| Formula | Space group | Theory | Exfoliation energy [meV/Å²] | Exfoliation energy [meV/atom] | Layer ionisation energy [eV] | Layer electron affinity [eV] |
|---|---|---|---|---|---|---|
| Cu(NO3)2 | P-1 | r2SCAN+rVV10 | 20.1 | 42 | 6.96 | 5.90 |